{"compound": "HfZrO₄", "space_group": "I4̄m2", "system": "neutral point defect Va_{O} (next to 1 Hf and 2 Zr), 30-site supercell", "method": "GGA-PBEsol", "average outward breathing displacement of the defect's nearest neighbours [Å]": -0.003, "maximum host-atom displacement [Å]": 0.052}
{"compound": "Ge₃N₄", "space_group": "I4̄3d", "system": "neutral point defect Va_{Ge}, 28-site supercell", "method": "GGA-PBEsol", "average outward breathing displacement of the defect's nearest neighbours [Å]": 0.013, "maximum host-atom displacement [Å]": 0.104}
{"compound": "ScBiFe2O6", "space_group": "R3", "system": "neutral Bi vacancy, 40-atom cell", "method": "GGA-PBE", "average outward breathing displacement of the defect's nearest neighbours [Å]": 0.074, "maximum host-atom displacement [Å]": 0.337}
{"compound": "Zr₃CN₂", "space_group": "P3̄m1", "system": "neutral point defect Va_{N}, 24-site supercell", "method": "GGA-PBEsol", "average outward breathing displacement of the defect's nearest neighbours [Å]": 0.056, "maximum host-atom displacement [Å]": 0.061}
{"compound": "GeBiSb₃Te₇", "space_group": "P3m1", "system": "neutral point defect Va_{Te} (site 1 of 7), 36-site supercell", "method": "rev-vdW-DF2", "average outward breathing displacement of the defect's nearest neighbours [Å]": -0.154, "maximum host-atom displacement [Å]": 0.159}
{"compound": "PbSiGe₂", "space_group": "P3m1", "system": "neutral point defect Va_{Pb} (next to 3 Ge and 1 Si), 32-site supercell", "method": "GGA-PBEsol", "average outward breathing displacement of the defect's nearest neighbours [Å]": -0.675, "maximum host-atom displacement [Å]": 0.837}
{"compound": "Li₂AuP", "space_group": "P3̄m1", "system": "neutral point defect Va_{Au}, 72-atom supercell, +1.2% in-plane biaxial strain, (0001)-oriented in the ordered crystal's frame", "method": "GGA-PBEsol", "average outward breathing displacement of the defect's nearest neighbours [Å]": -0.015, "maximum host-atom displacement [Å]": 0.243}
{"compound": "Ga2AlInAs2BiSb", "space_group": "Pm", "system": "neutral Sb vacancy, 32-atom cell", "method": "GGA-PBEsol", "average outward breathing displacement of the defect's nearest neighbours [Å]": -0.251, "maximum host-atom displacement [Å]": 1.428}
{"compound": "TaNbMo2Al12", "space_group": "Pmmm", "system": "neutral Al-on-Mo antisite, 32-atom cell", "method": "r²SCAN", "average outward breathing displacement of the defect's nearest neighbours [Å]": 0.005, "maximum host-atom displacement [Å]": 0.093}
{"compound": "NbPS", "space_group": "Immm", "system": "neutral point defect Va_{P}, 30-site supercell", "method": "GGA-PBEsol", "average outward breathing displacement of the defect's nearest neighbours [Å]": -0.012, "maximum host-atom displacement [Å]": 0.222}
{"compound": "In₂GaAlO₆", "space_group": "R3", "system": "neutral point defect Ga_{Al}, 40-site supercell", "method": "GGA-PBE", "average outward breathing displacement of the defect's nearest neighbours [Å]": 0.059, "maximum host-atom displacement [Å]": 0.071}
{"compound": "CdZnTe₂", "space_group": "R3m", "system": "neutral point defect Va_{Te} (next to 3 Cd and 1 Zn), 28-site supercell", "method": "GGA-PBE", "average outward breathing displacement of the defect's nearest neighbours [Å]": -0.386, "maximum host-atom displacement [Å]": 0.776}
{"compound": "Hf₂S₂TeSe", "space_group": "P3m1", "system": "neutral point defect Va_{S} (site 4 of 4), 36-site supercell", "method": "PBE+D3(BJ)", "average outward breathing displacement of the defect's nearest neighbours [Å]": 0.315, "maximum host-atom displacement [Å]": 0.334}
{"compound": "W₄Se₅Te₃", "space_group": "P1", "system": "neutral point defect Se_{W} (site 3 of 4), 24-site supercell", "method": "rVV10", "average outward breathing displacement of the defect's nearest neighbours [Å]": 0.224, "maximum host-atom displacement [Å]": 0.627}
{"compound": "Sn3GeO8", "space_group": "Cmmm", "system": "neutral Sn vacancy (site 2 of 2), 24-atom cell", "method": "GGA-PBE", "average outward breathing displacement of the defect's nearest neighbours [Å]": 0.110, "maximum host-atom displacement [Å]": 0.170}
{"compound": "CsRbI2", "space_group": "R-3m", "system": "neutral I vacancy, 28-atom cell", "method": "GGA-PBE", "average outward breathing displacement of the defect's nearest neighbours [Å]": 0.015, "maximum host-atom displacement [Å]": 0.028}